DFT results

## Ti4SnSiN2 (space group P-6m2), P substituting for N, 1 in 8
DFT (LDA) results
remark: doubtful: it includes the strain energy of another functional's geometry
substitution energy: 3.46 eV

## Ni2ZrSi (space group P63/mmc), (10-10) facet, 3.4-Å-thick slab
r2SCAN+rVV10 results
surface formation energy: 2.95 J m-2

## Fe4Co8SiGe3 (space group Pm-3m)
DFT-r2SCAN results
remark: doubtful
spin polarization around the Fermi energy: -13.50 %

## ordered Al0.5In0.5Br3 (space group C2)
PBEsol+D3 results
remark: doubtful: it includes the strain energy of another functional's geometry
excess enthalpy over a mechanical mixture of C2/m InBr3 and C2/m AlBr3: 4.810 meV atom⁻¹

## MnCd2SbO6 (space group C2/m), Zn substitutional on Cd, sublattice concentration 1/8
r2SCAN+rVV10 results
remark: not the ground state
calculated largest gap near EF: 0.910 eV
calculated ε(lowest unoccupied) − ε(highest occupied): 0.910 eV

## Y2GeCl2, neutral Cl-on-Ge antisite in a sheet, 45-atom cell
vdW-DF3-opt1 results
work function Φ: 4.03 eV

## ZnRh3Cr2 (space group P4/mmm), (110) facet, 8.5-Å-thick slab
DFT-r2SCAN results
density of states N(E) averaged over approximately EF ± 0.2 eV: 0.892 states/eV per atom
spin polarization around the Fermi energy: 56.40 %
maximum local spin moment: 3.486 μB

## Ac2O3 (space group P-3m1), neutral O vacancy (4-fold site), 30-atom cell
DFT-PBEsol results
calculated largest gap near EF: 2.517 eV
calculated ε(lowest unoccupied) − ε(highest occupied): 0.540 eV

## monoclinic lanthanum tantalate (space group P21/c), Pb substitutional on Ta, with 12.5% lead
DFT-r2SCAN results
calculated largest gap near EF: 2.609 eV
calculated ε(lowest unoccupied) − ε(highest occupied): 0.578 eV

## RhMg2 (space group P-62m)
DFT (LDA) results
density of states N(E) averaged over approximately EF ± 0.4 eV: 0.346 states/eV per atom

## tetracalcium trialuminate (Ca4Al6O13) (space group I-43m), Cu substitutional on Al, sublattice concentration 1/12
DFT-HSE06 results
substitution energy: 8.08 eV

## zirconium germanate (ZrGeO4) (space group I41/amd), (110) facet, 11.9-Å-thick slab
DFT-HSE06 results
E_vac − E_CBM: 3.38 eV

## BiScSe3 (space group P21/m), (010) facet, 3.9-Å-thick slab
PET-OMAD-S (machine-learned potential) results
surface formation energy: 0.39 J m-2

## SnZnCu2O4 (space group Pmm2), Mg substitutional on Cu (site 1 of 2), sublattice concentration 1/8
r2SCAN+D3(BJ) results
remark: doubtful: the cells may differ in a second way, such as a distortion that only some of them made, so their differences needn't come from the stated change
density of states N(E) averaged over approximately EF ± 0.4 eV: 0.102 states/eV per atom

## Ta5Cu4Ge4 (space group P-1), Nb substituting for Ta (11-fold site), 1 in 10
r2SCAN+SOC results
remark: doubtful: it includes the strain energy of another functional's geometry
substitution energy: -0.31 eV

## CoAgCu4 (space group P4mm), (110) surface, 5.5 Å film
WC results
density of states N(E) averaged over approximately EF ± 0.2 eV: 0.659 states/eV per atom
maximum local spin moment: 1.830 μB

## InAu3Sc4 (space group R-3m), (11-20) facet, 4.8-Å-thick slab
r2SCAN+SOC results
remark: doubtful: it includes the strain energy of another functional's geometry
surface formation energy: 1.14 J m-2

## Ag5Pd6Mg (space group C2/m)
rev-vdW-DF2 results
density of states N(E) averaged over approximately EF ± 0.4 eV: 0.499 states/eV per atom

## WMoCu2Al8 (space group P312), Ga substituting for Al (next to 6 Al, 3 Cu and 3 W), 1 in 24
vdW-DF3-opt1 results
remark: doubtful: it includes the strain energy of another functional's geometry
substitution energy: 0.24 eV

## Co2BaN2, thin film exposing the (101) face, film thickness ~8 Å, plane indexed on the ordered lattice, Cu replacing the outermost Co atoms
PBEsol+DMFT results
largest screened d-shell local moment in the paramagnetic phase: 1.168 μB
max. d-shell μ_inst: 1.879 μB

## Pd2LaGe (space group Pnma), Cu substitutional on Pd, sublattice concentration 1/16
DFT-r2SCAN results
density of states N(E) averaged over approximately EF ± 0.4 eV: 0.397 states/eV per atom

## CaCsHF2 (space group P4/mmm)
HISS results
isotropic shear modulus μ (Hill approximation): 27.06 GPa
isotropic Young's modulus in the Voigt–Reuss–Hill (VRH) scheme: 66.60 GPa
single-crystal elastic constant C11: 102.5 GPa
single-crystal elastic constant C12: 26.22 GPa
single-crystal elastic constant C13: 17.74 GPa
single-crystal elastic constant C33: 58.48 GPa

## Sn2SiGe2 (space group P1), neutral Si vacancy (next to 3 Ge and 1 Sn), 30-atom cell
DFT-r2SCAN results
density of states N(E) averaged over approximately EF ± 0.4 eV: 0.176 states/eV per atom

## BiLa2S (space group R-3m)
DFT-PBEsol results
Debye temperature from elastic wave velocities: 235.5 K